At the DFT-PBEsol level, hcp ruthenium [#194] shows a near-Fermi-level density of states (DOS, window half-width ≈ 0.2 eV) of 0.762 states/eV per atom and an avg. Fermi velocity v_F of 7.006 10⁵ m/s. According to AM05, TaTiC2 [P4/mmm] has a near-Fermi-level density of states (DOS, window half-width ≈ 0.2 eV) of 0.290 states/eV per atom and an avg. Fermi velocity v_F of 7.094 10⁵ m/s.